| Formula | Symmetry | Case | Method | Remark | Result |
|---|---|---|---|---|---|
| cubic Ti4ON3 | Pm-3m | dilute Ba substituting for Ti (Ba_Ti) | r²SCAN | - | solution energy referenced to the solute chemical potential at saturation 8.52 eV; solute-induced volume change 18.8 Å³ per solute atom |
| orthorhombic Ca3Rh8B6 | Fmmm | dilute O substituting for B (O_B) | r²SCAN | - | solution energy referenced to the solute chemical potential at saturation 2.71 eV; solute-induced volume change 4.1 Å³ per solute atom |
| rock-salt TiC | Fm-3m | dilute Sc substituting for Ti (Sc_Ti) | r²SCAN | - | solution energy referenced to the solute chemical potential at saturation 0.56 eV; solute-induced volume change 4.3 Å³ per solute atom |
| δ-WN | P-6m2 | dilute Mo solute | r²SCAN | it replaces W | solution energy referenced to the solute chemical potential at saturation -0.45 eV; solute-induced volume change -0.1 Å³ per solute atom |
| Y8CoIn3 | P63mc | dilute Cu solute | r²SCAN | it replaces Co | solution energy referenced to the solute chemical potential at saturation 0.05 eV; solute-induced volume change 5.0 Å³ per solute atom |
| L12 Cu3Al | - | single tungsten impurity atom | r²SCAN | it replaces Cu | solution energy referenced to the solute chemical potential at saturation 1.68 eV; solute-induced volume change 5.9 Å³ per solute atom |
| Ti3B4 | Immm | dilute Si solute | r²SCAN | it replaces B | solution energy referenced to the solute chemical potential at saturation 1.44 eV; solute-induced volume change 8.3 Å³ per solute atom |
| hexagonal YMg2Cu9 | P6_3/mmc | single phosphorus impurity atom | r²SCAN | it replaces Cu | solution energy referenced to the solute chemical potential at saturation 1.31 eV; solute-induced volume change 0.2 Å³ per solute atom |
| antiperovskite Mn3CuN | Pm-3m | single barium impurity atom | r²SCAN | it replaces Mn | solution energy referenced to the solute chemical potential at saturation 4.90 eV; solute-induced volume change 28.1 Å³ per solute atom |
| orthorhombic Ru2Si | Pnma | single antimony impurity atom | r²SCAN | it replaces Si | solution energy referenced to the solute chemical potential at saturation 1.12 eV; solute-induced volume change 8.4 Å³ per solute atom |
| tetragonal RuO2 | P4_2/mnm | single gallium impurity atom | r²SCAN | it replaces Ru | solution energy referenced to the solute chemical potential at saturation 0.67 eV; solute-induced volume change -1.0 Å³ per solute atom |
| cubic Co7NiSi16 | Fm-3m | single phosphorus impurity atom | r²SCAN | it replaces Si | solution energy referenced to the solute chemical potential at saturation 0.23 eV; solute-induced volume change -1.1 Å³ per solute atom |
| orthorhombic SrPdIn2 | Cmcm | single sulfur impurity atom | r²SCAN | it replaces In | solution energy referenced to the solute chemical potential at saturation 2.40 eV; solute-induced volume change 4.6 Å³ per solute atom |
| Ti2AlO | P63/mmc | dilute Co solute | r²SCAN | it replaces Al | solution energy referenced to the solute chemical potential at saturation 1.37 eV; solute-induced volume change -1.9 Å³ per solute atom; impurity magnetic moment 2.0 μ_B |
| tetragonal Sr2CoScAsO3 | P4/nmm | single yttrium impurity atom | r²SCAN | it replaces Sc | solution energy referenced to the solute chemical potential at saturation 0.73 eV; solute-induced volume change 10.6 Å³ per solute atom |
| HfMn6Ge6 | P6/mmm | dilute Zn solute | r²SCAN | it replaces Ge | solution energy referenced to the solute chemical potential at saturation 0.53 eV; solute-induced volume change 1.0 Å³ per solute atom |
| tetragonal NbP | I4_1md | single yttrium impurity atom | r²SCAN | it replaces Nb | solution energy referenced to the solute chemical potential at saturation 2.70 eV; solute-induced volume change 11.4 Å³ per solute atom |
| theta-CuAl2 | - | single yttrium impurity atom | r²SCAN | it replaces Al | solution energy referenced to the solute chemical potential at saturation 1.70 eV; solute-induced volume change 15.3 Å³ per solute atom |
| Ni3Sn4 | C2/m | dilute Hf solute | r²SCAN | it replaces Sn | solution energy referenced to the solute chemical potential at saturation 1.11 eV; solute-induced volume change -0.9 Å³ per solute atom |
| C54 TiSi2 | Fddd | single aluminum impurity atom | r²SCAN | it replaces Si | solution energy referenced to the solute chemical potential at saturation 0.71 eV; solute-induced volume change 3.6 Å³ per solute atom |
| MgZr5N6 | C2/m | dilute Al solute | r²SCAN | it replaces Mg | solution energy referenced to the solute chemical potential at saturation 1.62 eV; solute-induced volume change -3.3 Å³ per solute atom |
| orthorhombic PtSi | Pnma | dilute As solute | r²SCAN | it replaces Si | solution energy referenced to the solute chemical potential at saturation 1.26 eV; solute-induced volume change 4.3 Å³ per solute atom |
| orthorhombic SrRuO3 | Pnma | single nickel impurity atom | r²SCAN | it replaces Ru | solution energy referenced to the solute chemical potential at saturation -0.11 eV; solute-induced volume change -1.1 Å³ per solute atom; impurity magnetic moment 1.6 μ_B |
| fct CoPt | - | single selenium impurity atom | r²SCAN | it replaces Co | solution energy referenced to the solute chemical potential at saturation 1.83 eV; solute-induced volume change 8.1 Å³ per solute atom |